First-principles data

Formula  Case  Method  Remark  Elastic strain energy relative to the stress-free state [meV per formula unit]  ⟨σ∥⟩ (tension positive) [GPa]  in-plane strain ε∥ applied via the basal lattice parameter (> 0 for tension) [%]  Strain applied to the film plane via the c lattice parameter (tension positive) [%]
TiO₂ (rutile)  (101) film, strain ratio ε/ε_coherent = 50% on SnO₂, SG P1  PBEsol  not checked against measurements  33.4  6.7  1.91  4.63